compound  case  method  remark  result
amorphous Si3N4 slab bearing 4.3 NH2 and 4.3 NH per square nanometer of surface  etch step (*N)2(*NH)Si(OH) + H2O(g) + H2O(g) → (*N)(*NH)Si(OH)2 + *NH + H2O(g) (H2O breaking the Si-N back bond (to *N), with a second H2O as the proton's relay), at the silicon atom that originally has one 1.64 Å Si-O bond and 1.71, 1.79 and 1.86 Å Si-N bonds, losing the 1.86 Å bond, 1.16 nm² per cell  HSE06-D3(BJ)//r2SCAN+rVV10  its edge-sharing tetrahedra may be unusually reactive; one patch of a glass that a learned potential made; one site of one small amorphous model; the surface is metastable, as it has a lower form  calculated electronic gap of the thin product slab (surface states included, no gas-phase products present) 4.42 eV; position of the slab's highest occupied electronic level after the step and loss of any gaseous product (vacuum level set to zero) -5.29 eV; E_LUMO − E_vac of the slab (after the step, any gaseous product desorbed) -0.87 eV
pristine (110) facet of InP  reaction Sb(CH3)3(g) → Sb(CH3)2* + CH3* (dissociative adsorption; Sb(CH3)2 goes to the P atom and CH3 to the In atom) at two top atoms that face each other across a trough (bare In and bare P), computational cell spanning 1.47 nm^2  r2SCAN+rVV10  its k-points omit Γ, so the gap may be too wide  calculated HOMO–LUMO gap of the thin slab before reaction (including surface states) 1.96 eV; calculated gap between the highest occupied and lowest unoccupied levels of the thin slab at the transition state (surface states included) 1.67 eV; calculated E_gap (thin slab, incl. surface states, products adsorbed) 1.85 eV